DFT results

According to vdW-DF2, Rh2CdSn (space group Fm-3m) has an electronic DOS in a window of about ±0.2 eV centered on the Fermi energy of 0.712 states/eV per atom and a mean Fermi velocity ⟨vF⟩ of 3.537 10⁵ m/s.
At the WC level, rhombohedral CdSnSeTe (space group R3m) shows an electronic DOS in a window of about ±0.2 eV centered on the Fermi energy of 0.183 states/eV per atom and a mean Fermi velocity ⟨vF⟩ of 5.234 10⁵ m/s.
At the r²SCAN+rVV10 level, cubic NbTaMo2 (space group Fm-3m) ((001)-plane biaxial strain: -3%) shows an electronic DOS in a window of about ±0.2 eV centered on the Fermi energy of 0.527 states/eV per atom.
According to PBEsol, cubic Li2MgHg (space group Fm-3m) has an electronic DOS in a window of about ±0.2 eV centered on the Fermi energy of 0.310 states/eV per atom and a mean Fermi velocity ⟨vF⟩ of 10.49 10⁵ m/s.
According to LAK, A15 Mo3Ge has an electronic DOS in a window of about ±0.2 eV centered on the Fermi energy of 0.496 states/eV per atom.
At the PBE+D3(BJ) level, cubic Zn3P2 (trizinc diphosphide) (space group Pn-3m) (remark: doubtful) shows an electronic DOS in a window of about ±0.2 eV centered on the Fermi energy of 0.128 states/eV per atom.
According to PBEsol, hexagonal InAlSe3 (space group P63/mmc) (remark: doubtful) has an electronic DOS in a window of about ±0.2 eV centered on the Fermi energy of 0.013 states/eV per atom.
At the PBEsol level, tetragonal YHfRu2 (space group P4/mmm) shows an electronic DOS in a window of about ±0.2 eV centered on the Fermi energy of 0.422 states/eV per atom and a mean Fermi velocity ⟨vF⟩ of 6.703 10⁵ m/s.
According to LDA, B2 nickel monoaluminide (space group Pm-3m) ((111)-plane biaxial strain: +1.6%) has an electronic DOS in a window of about ±0.2 eV centered on the Fermi energy of 0.403 states/eV per atom, a mean Fermi velocity ⟨vF⟩ of 7.511 10⁵ m/s, a strain energy of 6.940 meV/atom and an average in-plane normal stress (+ tensile, − compressive) of 6.144 GPa.
According to PBE, rhombohedral MoTi3Ge4 (space group R3) (at the lattice parameters of MoMn3Ge4) has an electronic DOS in a window of about ±0.2 eV centered on the Fermi energy of 0.648 states/eV per atom.
At the r²SCAN+D3(BJ)-ATM level, monoclinic SnSTe (space group P21/m) ((010)-plane biaxial strain: +2%) shows an electronic DOS in a window of about ±0.2 eV centered on the Fermi energy of 0.221 states/eV per atom.
According to PBEsol, cubic NbN (niobium mononitride) (space group Fm-3m) has an electronic DOS in a window of about ±0.2 eV centered on the Fermi energy of 0.478 states/eV per atom.
According to PBEsol, hexagonal HfTaN2 (space group P-6m2) has an electronic DOS in a window of about ±0.2 eV centered on the Fermi energy of 0.314 states/eV per atom and a mean Fermi velocity ⟨vF⟩ of 5.055 10⁵ m/s.
At the PBE level, TiPtPd2Si4 (space group Pm) (-3% uniaxial strain along [010], other dimensions held) shows an electronic DOS in a window of about ±0.2 eV centered on the Fermi energy of 0.549 states/eV per atom.
At the LDA level, trigonal TiMoSSe3 (space group P3m1) (at the lattice parameters of WMoSSe3) shows an electronic DOS in a window of about ±0.2 eV centered on the Fermi energy of 0.249 states/eV per atom.
At the PBE level, tetragonal KLaNb2O6 (space group P4/mmm) (ε_biax = +1% in the (100) plane, all other strains zero) shows an electronic DOS in a window of about ±0.2 eV centered on the Fermi energy of 0.302 states/eV per atom, a strain energy of 3.260 meV/atom and an average in-plane normal stress (+ tensile, − compressive) of 4.150 GPa.
At the PBE level, orthorhombic TaNb3N4 (space group Pmm2) shows an electronic DOS in a window of about ±0.2 eV centered on the Fermi energy of 0.203 states/eV per atom.
At the PBEsol level, CoPd3Ge2Si2 (space group Pm) (at 3 GPa) shows an electronic DOS in a window of about ±0.2 eV centered on the Fermi energy of 0.288 states/eV per atom.
According to PBEsol, tetragonal Ga2PSb (space group P4/mmm) has an electronic DOS in a window of about ±0.2 eV centered on the Fermi energy of 0.530 states/eV per atom and a mean Fermi velocity ⟨vF⟩ of 8.221 10⁵ m/s.
At the PBE level, MgAl2CGe (space group P3m1) (-2.4% uniaxial strain along [0001]) shows an electronic DOS in a window of about ±0.2 eV centered on the Fermi energy of 0.174 states/eV per atom, a strain energy of 2.859 meV/atom and a uniaxial tensile stress (negative in compression) of -2.459 GPa.
According to PBEsol, rhombohedral MgFeO3 (space group R-3) (+2% axial strain in the [0001] direction) has an electronic DOS in a window of about ±0.2 eV centered on the Fermi energy of 0.567 states/eV per atom, a spin polarization near EF of -100 %, a maximum local spin moment of 1.589 μ_B, a strain energy of 2.456 meV/atom and a uniaxial tensile stress (negative in compression) of 4.227 GPa.
At the r2SCAN level, LaMnZn2 (space group P4/mmm) (-2.25% biaxial strain in the (001) plane, other dimensions held) shows an electronic DOS in a window of about ±0.2 eV centered on the Fermi energy of 0.640 states/eV per atom, a mean Fermi velocity ⟨vF⟩ of 4.580 10⁵ m/s, a spin polarization near EF of -2.26 % and a maximum local spin moment of 3.690 μ_B.
At the GFN1-xTB (tight binding) level, trigonal TiS2 (titanium(IV) sulfide) (space group P-3m1) ((0001)-plane biaxial strain: +1.5%) (remark: doubtful: it relaxed to a cell whose proportions differ from the given one's by over 8%) shows an electronic DOS in a window of about ±0.2 eV centered on the Fermi energy of 0.416 states/eV per atom, a mean Fermi velocity ⟨vF⟩ of 0.983 10⁵ m/s, a strain energy of 3.233 meV/atom and an average in-plane normal stress (+ tensile, − compressive) of 1.776 GPa.
According to LAK, tetragonal Sr2HfTaO6 (space group P4/mmm) has an electronic DOS in a window of about ±0.2 eV centered on the Fermi energy of 0.219 states/eV per atom.
According to PBE, ZrNbN2 (space group P-6m2) has an electronic DOS in a window of about ±0.2 eV centered on the Fermi energy of 0.393 states/eV per atom and a mean Fermi velocity ⟨vF⟩ of 4.154 10⁵ m/s.
According to PBEsol, hexagonal Au2Sn (space group P63/mmc) (at the lattice parameters of Au2Ag) has an electronic DOS in a window of about ±0.2 eV centered on the Fermi energy of 0.317 states/eV per atom.
At the PBEsol level, RuAl2 (space group P4/mmm) shows an electronic DOS in a window of about ±0.2 eV centered on the Fermi energy of 0.357 states/eV per atom and a mean Fermi velocity ⟨vF⟩ of 8.398 10⁵ m/s.
At the PBE level, tetragonal TaWCo6 (space group P4/mmm) shows an electronic DOS in a window of about ±0.2 eV centered on the Fermi energy of 0.922 states/eV per atom.
At the SCAN level, tetragonal CuGaF2Cl2 (space group P4mm) shows an electronic DOS in a window of about ±0.2 eV centered on the Fermi energy of 0.217 states/eV per atom.
According to r2SCAN, fluorite-type lanthanum dihydride (space group Fm-3m) has an electronic DOS in a window of about ±0.2 eV centered on the Fermi energy of 0.302 states/eV per atom and a mean Fermi velocity ⟨vF⟩ of 5.366 10⁵ m/s.
At the PBE level, B20 manganese silicide (space group P213) (ε_biax = -2.4% in the (001) plane, all other strains zero) shows an electronic DOS in a window of about ±0.2 eV centered on the Fermi energy of 0.660 states/eV per atom, a spin polarization near EF of -33.52 % and a maximum local spin moment of 0.924 μ_B. Experimentally, unstrained MnSi (B20, P213) has an ordered moment of 0.4 μB (for Mn, approximate, low-temperature helical phase).
At the r2SCAN level, trigonal NbTaS2Se2 (space group P3m1) ((0001)-plane biaxial strain: +1.5%) shows an electronic DOS in a window of about ±0.2 eV centered on the Fermi energy of 0.820 states/eV per atom.